When Li₂CaAg₃ in No. 164 is calculated with PBE, the cell volume per atom is 20.2 Å³/atom.

We ran GFN1-xTB (tight binding) on GeSi3 in C2/m and found that its cell volume per atom is 22.5 Å³/atom.